Li$_{4}$SO (P4/mmm) was studied in MACE-MPA-0 (machine-learned potential) (remark: doubtful: the cell and its end members may not have kept one structure), where its mixing energy relative to Li$_{2}$O and Li$_{2}$S in the Fm$\bar{3}$m structure equals 134.9 meV/atom.